Calculated properties

SrIn2 (I41/amd) / r²SCAN / ρ_calc 5.421 g/cm3 / average nearest-neighbour interatomic distance 3.078 Å / cell parameter a 4.777 Å / cell parameter along the c axis 17.04 Å / average of the 3 shortest interatomic distances from the In site 2.799 Å
TiPS (P4/nmm) / r²SCAN / ρ_calc 4.156 g/cm3 / average nearest-neighbour interatomic distance 2.533 Å / cell parameter a 3.452 Å / cell parameter along the c axis 7.439 Å / average of the 9 shortest interatomic distances from the Ti site 2.600 Å
trigonal Hf1 Lu1 Nb1 O6 (P-31c, No. 163) / r²SCAN / ρ_calc 7.833 g/cm3 / average nearest-neighbour interatomic distance 2.032 Å / cell parameter a 5.318 Å / cell parameter along the c axis 9.388 Å / average of the 6 shortest interatomic distances from the Lu site 2.259 Å
Hg6STe5 (C222) / r²SCAN / ρ_calc 7.678 g/cm3 / average nearest-neighbour interatomic distance 2.737 Å / cell parameter a 6.469 Å / lattice constant b 19.34 Å / cell parameter along the c axis 6.478 Å / average of the 4 shortest interatomic distances from the Hg site 2.802 Å